Computed values

crystal, space group, theory, result
PrTbNBr3, "C2/m, No. 12", r2SCAN+rVV10 shifted to the HSE06 gap, refractive index in the long-wavelength limit 2.08; optical dielectric constant 4.33; refractive index at a wavelength of 589 nm 2.15; long-wavelength Δn 0.062; optical birefringence at 589 nm 0.075; Abbe number 21
Rb4GeSiS6, "Cm, No. 8", r2SCAN+rVV10 shifted to the HSE06 gap, refractive index in the long-wavelength limit 1.92; optical dielectric constant 3.68; refractive index at a wavelength of 589 nm 1.97; long-wavelength Δn 0.102; optical birefringence at 589 nm 0.118; Abbe number 23
Ba3Pb2(BO3)3Cl, C2221, r2SCAN shifted to the HSE06 gap, refractive index in the long-wavelength limit 1.90; optical dielectric constant 3.60; refractive index at a wavelength of 589 nm 1.94; long-wavelength Δn 0.015; optical birefringence at 589 nm 0.015; Abbe number 30
Na2BiAtO6, P21/c, r2SCAN shifted to the HSE06 gap + spin-orbit coupling, refractive index in the long-wavelength limit 2.73; optical dielectric constant 7.47; refractive index at a wavelength of 589 nm 3.01; long-wavelength Δn 0.028; optical birefringence at 589 nm 0.448; energy at which direct absorption first reaches 1 per micrometre 1.57 eV
C14H10O5, "P-1, No. 2", r2SCAN+rVV10 shifted to the HSE06 gap, refractive index in the long-wavelength limit 1.82; optical dielectric constant 3.32; refractive index at a wavelength of 589 nm 1.88; long-wavelength Δn 0.396; optical birefringence at 589 nm 0.464; Abbe number 17
CsK2CuO2, "I4/mmm, No. 139", r2SCAN shifted to the HSE06 gap, refractive index in the long-wavelength limit 1.82; optical dielectric constant 3.32; refractive index at a wavelength of 589 nm 1.89; long-wavelength Δn 0.053; optical birefringence at 589 nm 0.068; Abbe number 16
CdB5O7F3, "Cmc2_1, No. 36", r2SCAN shifted to the HSE06 gap, refractive index in the long-wavelength limit 1.57; optical dielectric constant 2.45; refractive index at a wavelength of 589 nm 1.58; long-wavelength Δn 0.063; optical birefringence at 589 nm 0.066; Abbe number 86
Sr3SbBO3, "P6_3/mmc, No. 194", r2SCAN shifted to the HSE06 gap, refractive index in the long-wavelength limit 2.20; optical dielectric constant 4.86; refractive index at a wavelength of 589 nm 2.39; long-wavelength Δn 0.025; optical birefringence at 589 nm 0.066; Abbe number 7.3
C8H20N22O6, P-1, r2SCAN+rVV10 shifted to the HSE06 gap, refractive index in the long-wavelength limit 1.76; optical dielectric constant 3.11; refractive index at a wavelength of 589 nm 1.81; long-wavelength Δn 0.336; optical birefringence at 589 nm 0.392; Abbe number 21
Rb2InP2S7, "C2/m, No. 12", r2SCAN+rVV10 shifted to the HSE06 gap, refractive index in the long-wavelength limit 2.11; optical dielectric constant 4.46; refractive index at a wavelength of 589 nm 2.20; long-wavelength Δn 0.151; optical birefringence at 589 nm 0.174; Abbe number 18
Li3MnSbO6, C2, r2SCAN+U shifted to the HSE06 gap, refractive index in the long-wavelength limit 1.99; optical dielectric constant 3.95; refractive index at a wavelength of 589 nm 2.05; long-wavelength Δn 0.158; optical birefringence at 589 nm 0.182; Abbe number 22
BaAu2SiSeS3, "P1, No. 1", r2SCAN+rVV10 shifted to the HSE06 gap, refractive index in the long-wavelength limit 2.52; optical dielectric constant 6.37; refractive index at a wavelength of 589 nm 2.72; long-wavelength Δn 0.138; optical birefringence at 589 nm 0.113; energy at which direct absorption first reaches 1 per micrometre 2.72 eV
C2H6AuO2PS2, "P-1, No. 2", r2SCAN+rVV10 shifted to the HSE06 gap, refractive index in the long-wavelength limit 1.97; optical dielectric constant 3.86; refractive index at a wavelength of 589 nm 2.05; long-wavelength Δn 0.235; optical birefringence at 589 nm 0.354; Abbe number 12
C16H14Br2N2, P21/c, r2SCAN+rVV10 shifted to the HSE06 gap, refractive index in the long-wavelength limit 1.86; optical dielectric constant 3.47; refractive index at a wavelength of 589 nm 1.93; long-wavelength Δn 0.527; optical birefringence at 589 nm 0.624; Abbe number 16
C20H20CuF6N4P, I-4, r2SCAN+rVV10 shifted to the HSE06 gap, refractive index in the long-wavelength limit 1.72; optical dielectric constant 2.97; refractive index at a wavelength of 589 nm 1.78; long-wavelength Δn 0.059; optical birefringence at 589 nm 0.064; Abbe number 14
CuHg2AlTe4, "Pmn2_1, No. 31", r2SCAN+rVV10 shifted to the HSE06 gap, refractive index in the long-wavelength limit 3.11; optical dielectric constant 9.66; refractive index at a wavelength of 589 nm 3.70; long-wavelength Δn 0.082; optical birefringence at 589 nm 0.191; energy at which direct absorption first reaches 1 per micrometre 1.10 eV